{"compound": "tin(II) bromide iodide", "space_group": "Pnma", "system": "(100) surface", "method": "r2SCAN+rVV10", "surface energy γ [J m⁻²]": 0.18}
{"compound": "tetradymite (Bi14Te13S8)", "space_group": "R-3", "system": "Br on S's site", "method": "a hydrogen-like model (on r2SCAN+rVV10's band mass)", "remark": "a hydrogen-like estimate", "HSE06 donor ionization energy [eV]": 0.00, "depth of the deepest CTL from the closest band edge (HSE06 hybrid functional) [eV]": 0.00}
{"compound": "SbB3O6", "space_group": "C2", "method": "DFT-HSE06", "theoretical VBM–CBM gap [eV]": 5.31}
{"compound": "Ba8Zr7TiO24", "space_group": "Pm-3m", "system": "element: Ti", "method": "r2SCAN, harmonic", "min ω_opt(Γ) (r2SCAN, < 0 if imaginary) [1/cm]": -92, "highest Γ-point phonon frequency without LO-TO splitting (r2SCAN) [1/cm]": 813, "min. cell-doubling phonon freq. (r2SCAN, imaginary as negative) [1/cm]": -86, "softest unstable phonon frequency calculated with the r2SCAN functional (negative, or 0 if there is none) [1/cm]": -92, "maximum phonon wavenumber at the r2SCAN level [1/cm]": 813}
{"compound": "Ge3Te4", "space_group": "P212121", "system": "(100) surface", "method": "r2SCAN+rVV10", "E_vac − E_VBM [eV]": 4.76}
{"compound": "gallium(III) telluride", "space_group": "Cc", "system": "Sb_Te defect", "method": "the study of a defect (r2SCAN+rVV10, along one configuration coordinate)", "Huang-Rhys factor of the defect": 17.8, "width of the acceptor-related luminescence band at room temperature [eV]": 0.28}
{"compound": "Mo2As3P", "space_group": "Cm", "system": "(20-1) surface", "method": "BEEF-vdW, on RPBE's structures", "BEEF-vdW nitrogen adsorption energy E_ads [eV]": 0.43}
{"compound": "Rb2InGe4As7", "space_group": "Cm", "system": "non-spin-polarized", "method": "DFT-r2SCAN", "theoretical density [g/cc]": 4.48, "E_coh [eV atom⁻¹]": 3.09}
{"compound": "In4PbBi3", "space_group": "I4/mcm", "system": "(110) surface", "method": "r2SCAN+rVV10", "surface energy γ [J m⁻²]": 0.55}
{"compound": "Li2CuGa2", "space_group": "R-3m", "system": "(01-12) surface", "method": "the study of adsorption in the RPA (on RPBE's orbitals and structures)", "energy of on-top CO relative to the most favourable alternative site in the random-phase approximation [eV]": -0.08}
{"compound": "MnAl5", "space_group": "P-62m", "method": "DFT-r2SCAN", "net spin moment [μB per atom]": 0.00}
{"compound": "YMoC2", "space_group": "Pnma", "method": "DFT-r2SCAN", "remark": "with most of the surface rearranged", "elongation of the Wulff shape": 1.03, "flatness of the crystal's equilibrium form": 1.05, "fractional area of the dominant set of symmetry-equivalent faces on the Wulff polyhedron [%]": 54, "average surface energy of the equilibrium crystal shape [J m⁻²]": 1.718, "formation energy of a 5 nm nanoparticle [eV atom⁻¹]": -0.181, "equilibrium morphology sphericity": 0.93}
{"compound": "Hg4CdGa2Te8", "space_group": "I-4m2", "method": "r2SCAN+rVV10", "mean atomic volume [A^3/atom]": 33.1}
{"compound": "Nb5Cu", "space_group": "P4/mmm", "system": "(102) surface", "method": "DFT-r2SCAN", "work function φ [eV]": 3.94}
{"compound": "ZrVCo", "space_group": "Amm2", "system": "(100) surface", "method": "DFT-r2SCAN", "surface energy γ [J m⁻²]": 2.34}
{"compound": "SmPd3S4", "space_group": "Pm-3n", "system": "(111) surface", "method": "DFT-r2SCAN", "work function φ [eV]": 4.62}